First-principles data

- triclinic Mn₅NNa₅P₄ (P1̄): r2SCAN calculated lowest direct bandgap 0.90 eV
- Li5SbS4 (R-3m): HSE06 calculated lowest direct bandgap 1.90 eV
- Ba3Hf3O6(BO3)2 (P-62m): HSE06 calculated lowest direct bandgap 5.45 eV
- rhombohedral Cu₃S₃Sc (R3̄): HSE06 calculated lowest direct bandgap 2.21 eV [expt.: Cu3S3Sc (trigonal, P-3): band gap 1.86 eV (thermal gap from conductivity)]